Calculated properties

DFT (LDA) run on ordered MoS0.5Te1.5 [#156], ordering with P3m1 symmetry, 18% of pairs unlike (remark: doubtful: a label or description may not fit the structure that was computed) finished: energy relative to the P3m1 order with 22% unlike pairs = -0.498 meV/atom